Calculated properties

PBEsol gives K7In5Sb4O16 in P2 an average of the 2 shortest interatomic distances from the In site of 2.259 Å.
r²SCAN predicts that cesium indium copper arsenide (Cs4InCuAs2) in C2/m has an average of the 2 shortest interatomic distances from the In site of 2.700 Å.